Simulation summary

When orthorhombic HfZr2In9 in Fmmm is calculated with DFT (r2SCAN), the mean distance from Hf to its 12 nearest neighbours is 3.170 Å.